DFT results

At the r2SCAN+SOC level, monoclinic Ti2Ta3Si4 [#14] (remark: doubtful: it includes the strain energy of another functional's geometry) shows a ΔHf of -0.69 eV atom⁻¹.
At the RPA@r2SCAN level, orthorhombic W2Si3Ge [#38] shows a ΔHf of 0.10 eV atom⁻¹.
According to SCAN+rVV10, monoclinic PdFe5Pt [#8] (remark: doubtful: it includes the strain energy of another functional's geometry) has a ΔHf of -0.19 eV atom⁻¹.
At the HSE level, monoclinic Sr2PbSnO6 [#14] shows a ΔHf of -1.98 eV atom⁻¹.
At the HSE level, monoclinic MoCrAsP3 [#8] shows a ΔHf of -0.24 eV atom⁻¹.
According to r²SCAN, rhombohedral Ta5Nb [#166] has a ΔHf of 0.11 eV atom⁻¹.
According to r²SCAN, monoclinic Ag4AuSn [#12] has a ΔHf of -0.02 eV atom⁻¹.
According to r2SCAN+SOC, trigonal BaSrPd2P2 [#164] has a ΔHf of -1.10 eV atom⁻¹.
At the LDA level, triclinic MnTa2F12 [#2] (remark: doubtful: it includes the strain energy of another functional's geometry) shows a ΔHf of -3.35 eV atom⁻¹.
According to r²SCAN, rhombohedral CoRh2Se3S [#166] has a ΔHf of -0.43 eV atom⁻¹.
According to HSE, LaIr2SnSb [P4/nmm] (remark: doubtful: it includes the strain energy of another functional's geometry) has a ΔHf of -0.82 eV atom⁻¹.
At the MACE-MPA-0 (machine-learned potential) level, scheelite-type CsTcO4 [I41/a] shows a ΔHf of -1.89 eV atom⁻¹.